{"formula": "(101)-oriented alpha-cristobalite SiO2 with 4.9 Q3 Si-OH surface sites per nm²", "case": "band of the C-O stretch of O bonded to C and Hf (mixed with the Si-O stretch of O bonded to Hf and Si; the lower in wavenumber of 2 such; one mode per cell) at the reacting site after the step O-HfCl3* + iPrOH → O-HfCl2(OiPr)* + HCl (earlier: HfCl4 binds at O-H and loses Cl as HCl), A_cell = 1.6 nm²", "xc": "r2SCAN+rVV10", "remark": "the product may have lower forms", "⟨d⟩ of the stretching bonds [Å]": 1.421, "interatomic force constant along the bond axis, from the Cartesian Hessian [eV/Å²]": 16.0, "relative weight of the specified vibration in the band [%]": 24}